First-principles data

| Formula | Space group | Theory | Worst-axis ρ_0λ [×10⁻¹⁶ Ω m²] |
|---|---|---|---|
| hexagonal palladium monotelluride | - | r2SCAN | 14.6 |
| ScPd3Ga2 | P-3m1 | r2SCAN | 16.4 |
| ZrPdSi3 | P2/m | r2SCAN | 44.9 |
| Sr2Rh2Ga | Immm | r2SCAN | 30.1 |
| SnSe3 | P21/m | r2SCAN+rVV10 | 209 |
| HfTi3Sb2 | I4mm | r2SCAN | 32.2 |
| Zr3RhAu2Al3 | P-62m | r2SCAN | 52.2 |
| Sr2Ru2CP2 | C2/m | r2SCAN | 41.0 |